| Formula | Symmetry | System | Method | Remark | Result |
|---|---|---|---|---|---|
| 4H-SiC | P63mc | B on Si's site next to Mg on Si's site, on the quasi-cubic site of Si and the quasi-cubic site of Si, net spin 3 μB at charge 0 and 2 μB at charge -1, in a metastable form at charge -1 | HISS | the spin is unsure; such values missed their lab check | relaxation energy in charge state 0, from the equilibrium geometry of charge state -1 0.38 eV; dimensionless Huang–Rhys coupling constant S for the defect relaxing in charge state 0 from its charge -1 geometry 5.9; effective phonon energy ħΩ in charge state 0, along the 0/-1 configuration coordinate 56 meV; relaxation energy in charge state -1, from the equilibrium geometry of charge state 0 0.39 eV; dimensionless Huang–Rhys coupling constant S for the defect relaxing in charge state -1 from its charge 0 geometry 5.4; effective phonon energy ħΩ in charge state -1, along the 0/-1 configuration coordinate 65 meV |
| Si-I | - | Au-N pair (Au_Si–N_Si), net spin moment: 2 μB for charge 0, 1 μB for charge -1 | r2SCAN meta-GGA | the spin is unsure; such values missed their lab check | relaxation energy in charge state 0, from the equilibrium geometry of charge state -1 0.14 eV; dimensionless Huang–Rhys coupling constant S for the defect relaxing in charge state 0 from its charge -1 geometry 8.8; effective phonon energy ħΩ in charge state 0, along the 0/-1 configuration coordinate 16 meV; effective phonon energy ħΩ in charge state -1, along the 0/-1 configuration coordinate 15 meV; full width at half maximum of the emission band at 0 K for hole capture at charge -1 0.11 eV |